1. MnZn2CoSe4 [P-42m]: r²SCAN (remark: doubtful: the cells may be in different spin or electronic states, so their differences needn't come from the stated change) density 5.020 g/cm³, mean distance to the nearest neighbour 2.489 Å, lattice constant a 5.732 Å, lattice constant c 5.643 Å, mean distance from Co to its 4 nearest neighbours 2.471 Å
2. HfO₆Sn₂ [P3̄1m]: r²SCAN density 7.814 g/cm³, mean distance to the nearest neighbour 2.072 Å, lattice constant a 5.255 Å, lattice constant c 4.549 Å, mean distance from the Hf site to its 6 nearest neighbours 2.113 Å
3. As₂HgNa₂Rb₂ [R3̄m]: HSE06 density 3.703 g/cm³, mean distance to the nearest neighbour 2.958 Å, lattice constant a 5.443 Å, lattice constant c 29.75 Å, mean distance from the Rb site to its 10 nearest neighbours 3.686 Å
4. B₂F₂O₂PbS [Cm]: r2SCAN+rVV10 density 5.504 g/cm³, mean distance to the nearest neighbour 1.645 Å, lattice constant a 4.551 Å, lattice constant b 9.240 Å, lattice constant c 4.781 Å, β of the conventional cell 96.73 °
5. AlBrS [P3m1]: r2SCAN+D3(BJ) density 3.528 g/cm³, mean distance to the nearest neighbour 2.430 Å, lattice constant a 3.526 Å, lattice constant c 6.076 Å, mean distance from the Al site to its 3 nearest neighbours 2.312 Å
6. GeTiZr [P4/nmm]: r²SCAN density 6.343 g/cm³, mean distance to the nearest neighbour 2.647 Å, lattice constant a 3.868 Å, lattice constant c 7.411 Å, mean distance from the Zr site to its 8 nearest neighbours 2.812 Å
7. CuMgRuSi [F4̄3m]: r²SCAN density 6.901 g/cm³, mean distance to the nearest neighbour 2.569 Å, lattice constant a 5.933 Å, mean distance from the Cu site to its 8 nearest neighbours 2.569 Å
8. Cu₂Lu₂S₂SeTe [Cm]: HSE06 density 6.784 g/cm³, mean distance to the nearest neighbour 2.490 Å, lattice constant a 14.51 Å, lattice constant b 3.946 Å, lattice constant c 7.003 Å, β of the conventional cell 114.1 °
9. AgCu₂Zn [P4/mmm]: r²SCAN density 9.282 g/cm³, mean distance to the nearest neighbour 2.567 Å, lattice constant a 2.821 Å, lattice constant c 6.753 Å, mean distance from the Cu site to its 13 nearest neighbours 2.714 Å
10. AsSbZn [P3m1]: r²SCAN density 6.721 g/cm³, mean distance to the nearest neighbour 2.708 Å, lattice constant a 3.875 Å, lattice constant c 4.979 Å, mean distance from the Zn site to its 6 nearest neighbours 2.764 Å
11. VCoSi [F-43m], +2.4% biaxial strain in the (001) plane: r²SCAN density 5.706 g/cm³, mean distance to the nearest neighbour 2.355 Å, shortest distance from Co to its first shell of neighbours 2.355 Å, longest distance from Co to its first shell of neighbours 2.355 Å, strain normal to the (001) plane -1.718 %
12. ScBiAl2O6 [R3]: r²SCAN density 6.444 g/cm³, mean distance to the nearest neighbour 1.955 Å, lattice constant a 5.229 Å, lattice constant c 13.19 Å, mean distance from Bi to its 6 nearest neighbours 2.379 Å, mean distance from Sc to its 6 nearest neighbours 2.169 Å
13. Ga3N2As [Imm2]: r²SCAN density 5.969 g/cm³, mean distance to the nearest neighbour 2.035 Å, mean distance from Ga to its 2 nearest neighbours 1.996 Å
14. Cr₂La₂O₃Te₂ [I4/mmm]: r²SCAN (remark: not the ground state) density 6.404 g/cm³, mean distance to the nearest neighbour 2.410 Å, lattice constant a 4.170 Å, lattice constant c 20.43 Å, mean distance from the Te site to its 4 nearest neighbours 2.919 Å
15. Ge₄HfV₄W₂Zr [I4mm]: r²SCAN density 10.16 g/cm³, mean distance to the nearest neighbour 2.588 Å, lattice constant a 5.094 Å, lattice constant c 14.25 Å, mean distance from the W site to its 5 nearest neighbours 2.672 Å
16. BaFScSe₂ [P4/mmm]: r²SCAN density 4.990 g/cm³, mean distance to the nearest neighbour 2.583 Å, lattice constant a 5.358 Å, lattice constant c 4.164 Å, mean distance from the Se site to its 2 nearest neighbours 2.679 Å
17. Ca₃Mg [P6₃/mmc]: PBEsol density 1.712 g/cm³, mean distance to the nearest neighbour 3.611 Å, lattice constant a 7.358 Å, lattice constant c 5.979 Å, mean distance from Mg to its 12 nearest neighbours 3.660 Å, mean distance from Ca to its 12 nearest neighbours 3.677 Å
18. AlHfLiPd [F4̄3m]: r²SCAN density 8.526 g/cm³, mean distance to the nearest neighbour 2.722 Å, lattice constant a 6.286 Å, mean distance from the Hf site to its 8 nearest neighbours 2.722 Å
19. L12 InPt₃ [Pm3̄m], [001] axis strained uniaxially by +1.2%: r²SCAN density 17.92 g/cm³, mean distance to the nearest neighbour 2.826 Å, shortest distance from In to its first shell of neighbours 2.826 Å, longest distance from In to its first shell of neighbours 2.849 Å, mean transverse strain -0.440 %; vs lab value: unstrained InPt3 (yixunite, Pm-3m): density 18.33 g/cm³
20. Al₃InSb₄ [Amm2]: r²SCAN density 4.602 g/cm³, mean distance to the nearest neighbour 2.691 Å, lattice constant a 4.432 Å, lattice constant b 8.868 Å, lattice constant c 12.54 Å, mean distance from the Sb site to its 4 nearest neighbours 2.716 Å
21. AlAu₂GaO₄ [Pnnm]: r²SCAN density 9.945 g/cm³, mean distance to the nearest neighbour 1.976 Å, lattice constant a 5.120 Å, lattice constant b 12.27 Å, lattice constant c 2.949 Å, mean distance from the Au site to its 2 nearest neighbours 2.102 Å
22. AuGaHf₄ [I422]: r²SCAN density 13.52 g/cm³, mean distance to the nearest neighbour 2.803 Å, lattice constant a 6.732 Å, lattice constant c 5.315 Å, mean distance from the Au site to its 10 nearest neighbours 2.832 Å
23. Cu₂Eu₂GeSi [P6̄m2]: PBEsol density 7.308 g/cm³, mean distance to the nearest neighbour 2.629 Å, lattice constant a 4.117 Å, lattice constant c 8.233 Å, mean distance from the Eu site to its 12 nearest neighbours 3.144 Å
24. Ga2Al3P5 [I-4m2]: r²SCAN density 3.047 g/cm³, mean distance to the nearest neighbour 2.368 Å, lattice constant a 3.870 Å, lattice constant c 27.31 Å, mean distance from the P site to its 4 nearest neighbours 2.368 Å